Compound  Case  Functional  Remark  Nearest-neighbor H-Rh distance (shortest) [angstrom]  Q_Bader of solute H [e]  Segregation-induced normal expansion of the grain boundary, relative to the undecorated boundary [angstrom]
hydrogen at the Σ3 (111) coherent twin boundary with a [1-10] tilt axis in fcc rhodium  interstitial, 1.33 solute atoms per nm²  r2SCAN  the solute's site lies off the boundary plane  1.94  -0.12  0.02